Crystal	Functional	Remark	log10 of the forward rate constant in s⁻¹ at 200 °C	log10 of the forward rate constant in s⁻¹ at 300 °C	log10 of the forward rate constant in s⁻¹ at 400 °C	log10 kb (s⁻¹ per site, unit coverages) at 300 °C
step with initial state cyclo[C(C(CH2)(CH3))CHCHC(CH3)(O)CHCH]* and final state cyclo[C(C(CH)(CH3))CHCHC(CH3)(O)CHCH]* + H* on Ru (10-11)	harmonic transition-state theory on r2SCAN+rVV10//rev-vdW-DF2	the same calculation in rev-vdW-DF2 missed its lab check on barriers	7.8	8.7	9.3	5.0